Computed values

formula & symmetry & functional & energy separation between the two highest valence bands [eV] \\
\hline
orthorhombic BaSr$_{2}$PbBr$_{8}$ & Pmmm, #47 & r2SCAN+rVV10 & 0.00 \\
tetragonal RbSrBrCl$_{2}$ & P4/mbm, #127 & r2SCAN+rVV10 & 0.00 \\
orthorhombic Cs$_{2}$H$_{2}$Cl$_{3}$F & Fmm2, #42 & r2SCAN+rVV10 & 0.27 \\
Li2CeSnCl8 & P-1 & r2SCAN+rVV10 & 1.17 \\
β-MgSO$_{4}$ & - & r2SCAN meta-GGA & 0.00 \\
trigonal Li$_{2}$CeBr$_{6}$ & P$\bar{3}$1c, #163 & r2SCAN+rVV10 & 0.00 \\
monoclinic KAcSiS$_{4}$ & P2$_{1}$/m, #11 & r2SCAN+rVV10 & 0.21 \\
tetragonal LaAuO & P4/nmm, #129 & r2SCAN meta-GGA & 2.10 \\
monoclinic CaAgBiTe$_{3}$ & P2$_{1}$/m, #11 & r2SCAN+rVV10 & 0.21 \\
triclinic C$_{14}$H$_{15}$NO & P$\bar{1}$, #2 & r2SCAN+rVV10 & 0.16 \\
orthorhombic CsY$_{2}$Ag$_{3}$S$_{5}$ & Cmcm, #63 & r2SCAN meta-GGA & 0.00 \\
tetragonal Ba$_{3}$HfS$_{5}$ & I4/mcm, #140 & r2SCAN+rVV10 & 0.10 \\
monoclinic SrHfS$_{3}$ & C2/m, #12 & r2SCAN meta-GGA & 0.28 \\
orthorhombic Na$_{2}$CuAs & Cmcm, #63 & r2SCAN meta-GGA & 0.11 \\
CsRbSnSe2S & C2/m & r2SCAN+rVV10 & 0.01 \\
monoclinic Ca$_{5}$Sn$_{2}$N$_{6}$ & C2/m, #12 & r2SCAN meta-GGA & 0.03 \\
triclinic C$_{6}$H$_{6}$N$_{4}$O$_{8}$ & P$\bar{1}$, #2 & r2SCAN+rVV10 & 0.13 \\
trigonal Rb$_{3}$Pm(BO$_{3}$)$_{2}$ & P$\bar{3}$m1, #164 & r2SCAN meta-GGA & 0.17 \\
C7H6AuCl3N2 & Cc & r2SCAN+rVV10 & 0.21 \\
SrMgO2 & Pnma & r2SCAN meta-GGA & 0.00 \\
monoclinic ErMoO$_{4}$Cl & C2/m, #12 & r2SCAN meta-GGA & 0.25 \\
rhombohedral K$_{4}$Rh$_{3}$IrS$_{8}$ & R$\bar{3}$m, #166 & r2SCAN meta-GGA & 0.13 \\
tetragonal ordered SrTe$_{0.5}$Se$_{0.5}$ & P4/mmm, #123 & r2SCAN+rVV10 & 0.00 \\
KSrAs & Pnma & r2SCAN+rVV10 & 0.00 \\
tetragonal Pr$_{2}$Ti$_{2}$O$_{5}$S$_{2}$ & I4/mmm, #139 & r2SCAN meta-GGA & 0.00 \\
C18H10Br2N2O2S & C2/c & r2SCAN+rVV10 & 0.00 \\
DL-alanine (C$_{3}$H$_{7}$NO$_{2}$) & - & r2SCAN+rVV10 & 0.00 \\
triclinic K$_{4}$PbO$_{4}$ & P$\bar{1}$, #2 & r2SCAN meta-GGA & 0.00 \\
CaCd2Sb2 & P-3m1 & r2SCAN+rVV10 & 0.00 \\
rhombohedral Li$_{4}$TmY$_{3}$Se$_{8}$ & R$\bar{3}$m, #166 & r2SCAN meta-GGA & 0.02 \\
tetragonal Zr$_{2}$Pd$_{2}$AlSb & I$\bar{4}$2d, #122 & r2SCAN meta-GGA & 0.00 \\
AgScW2O8 & P1 & r2SCAN meta-GGA & 0.76 \\